formula	space group	functional	net moment [μB/atom]
monoclinic CaLa2ZrO6 (calcium lanthanum zirconium oxide)	P21	DFT-r2SCAN	0.00